Calculated properties

the reaction acac* + HI* → Hacac* + I* on Rh(111) (Hacac: acetylacetone (enol), acac: acetylacetonate) was studied in r²SCAN+rVV10//rev-vdW-DF2 (remark: not checked against measurements; the slab's lower magnetic state isn't used), where its surface reaction energy ΔE, each adsorbate in its own cell equals -2.09 eV. Within r²SCAN+rVV10, an F atom (in F5W; bonded to W; one of 5 alike) of reacted WF6 (split into F5W (on O) and F (on Si)) on dehydrated amorphous SiO2 surface exposing strained silicon atoms and bearing 1.4 free OH groups per square nanometer (adsorbed at a surface density of 0.69 × 10¹⁴ per cm²) (remark: one small patch, and a learned potential made the glass; the surface is metastable, as it has a lower form; other products may be lower) is found to have a F–W bond length of 1.84 Å and a height above the topmost non-hydrogen atom of the adsorbate-free surface of 1.7 Å. a free-standing (101) film of 8 cation layers cut from polar orthorhombic (Pca21) ZrO2 (polar axis c, at +1.5% biaxial strain, with 1 × (OH⁻ added on the positive face and H⁺ added on the negative face) per 38 Å² cell) was studied in HSE06 on r²SCAN+rVV10 geometries (remark: not checked against measurements; sensitive to the arrangement of H), where its difference in vacuum energy level, positively poled face minus negatively poled face equals 1.67 eV and its IE shift vs. bare film (from bulk Ev, avg. of both faces) equals 0.24 eV. Ta_i in 3C-carborundum in F-43m (q = +3, without phonon-carrier scattering) was studied in HSE06 (partly with r²SCAN force constants) + T-matrix and Boltzmann transport (remark: the same calculation in r2SCAN missed its lab check on dopants that give free carriers; the defect's scattering is probably a little low; may not be converged in the phonon mesh; rough, as it's largely extrapolated to long waves; from a small supercell, whose images affect the defect strongly; rough, as a distortion around the defect is nearly unstable), where its phononic thermal conductivity at 300 K with 1 × 10²¹ defects per cubic centimetre equals 30.1 W/m·K. Within DFT-r2SCAN, S-for-Al substitution at the CSL interface of Al3Sc(111) and WC-type TaN(0001) (N-terminated) (substituting at the Al site of greatest compression, areal density one solute per 0.87 nm², 1:4 cell matching, rotation angle 0°, TaN in-plane strains of -1.6% and -1.6%) (remark: not checked against measurements; an idealized interface, with no sites tried inside the TaN) is found to have a solute segregation energy, referenced to a substitutional site in bulk Al3Sc (negative values favour segregation) of -0.68 eV. Within HSE06 ΔSCF on r²SCAN geometries, Mg on Zn's site next to a vacancy of Zn in InGaZnO4 in P2/m (Ga and Zn ordered in rows, charge -2, atom: O with 2 Ga at 1.83 Å and 1 Mg at 2.08 Å, 2.1 Å from the defect) (remark: such values missed their lab check) is found to have an O 1s core-level shift relative to the same site in the perfect crystal of -1.37 eV and an O 1s core-level shift with respect to the site-averaged pristine bulk value of -1.09 eV. Within r²SCAN+rVV10, scandium and tungsten co-doped tetragonal-phase HfO2 (P42/nmc), at 6.25% and 3.12% of cation sites, respectively (cell and ions relaxed to zero stress, single Hf29Sc2WO64 SQS cell) is found to have a theoretical density of 10.200 g/cm³ and an effective polar phonon frequency of 163 1/cm. Within harmonic transition-state theory on r²SCAN+rVV10//rev-vdW-DF2, the reaction cyclo[CH(SiCl3)CHCHCHCH]* → (Cp)* + SiCl3* on Co/Si-terminated CoSi2(110) (remark: the same calculation in rev-vdW-DF2 missed its lab check on barriers) is found to have a 200 °C forward rate constant, log10(k/s⁻¹) of -6.3, a 300 °C forward rate constant, log10(k/s⁻¹) of -2.6, a 400 °C forward rate constant, log10(k/s⁻¹) of 0.0, a log10 of the reverse rate constant in s⁻¹ at 300 °C, per site at unit coverages of -7.3 and a log10 of the reactive sticking probability at 300 °C of -6.7. Si-H scission by F⁻ (aq., SiH(SiH3)2-H cluster for Si) (1 further explicit water, etchant at 1 mol/L, associative path) was studied in LC-ωPBE-D3(BJ)/SMD//B3LYP-D4 (remark: this method missed its lab check; with so few waters the separated reactants lie too high, so the etchant seems too reactive), where its free energy of the pre-reaction complex with respect to the isolated reactants at 25 °C equals 24.6 kJ/mol, its ΔG‡(TS1) vs. separated reactants (Si–F formation, 25 °C) equals 33.9 kJ/mol, its Gibbs free energy of the intermediate (adduct) relative to the separated reactants at 25 °C equals 20.9 kJ/mol, its ΔG(separated reactants → TS2) for Si–H bond cleavage with transfer of H at 25 °C equals 83.2 kJ/mol and its ΔG(separated reactants → product complex) at 25 °C equals -25.1 kJ/mol. Within RPBE//rev-vdW-DF2, BCl2 on B-precovered Mo(110) (23.2 B/nm²) (simulation cell of 1.12 nm² in the surface plane) (remark: the same calculation in rev-vdW-DF2 missed its lab check on clean surfaces; an adsorbed state may be short-lived) is found to have an E_ads − E_ads(clean surface), positive if weaker of 0.40 eV. gaseous Ca(O2CH)⁺ (singlet, cation of: (formato)calcium) was studied in ωB97X-D3(BJ), where its ZPE correction equals 0.645 eV, its lowest harmonic vibrational wavenumber equals 244 1/cm and its max. harmonic vib. freq. equals 3126 1/cm. anatase TiO2 with 2 Er for Ti and 1 O vacancy in 16 formula units (lowest arrangement found, stress-free, space group Pm, the ideal anatase cell's axes a ≤ b) was studied in DFT (LDA) (remark: not checked against measurements; the anatase cell is probably only metastable), where its cell length a equals 3.765 Å, its lattice constant b equals 3.769 Å, its lattice parameter c equals 9.810 Å and its formula-unit volume equals 34.81 Å³.